Simulation summary

HSE06 predicts that mercuric oxide (space group No. 186) (using the CdO cell parameters) has a density of states within about 0.2 eV of the Fermi level of 0.044 states/eV per atom.
r2SCAN gives TlS3Cl (space group No. 160) (remark: doubtful) a hole mass (harmonic mean over directions) of 2.792 m_e.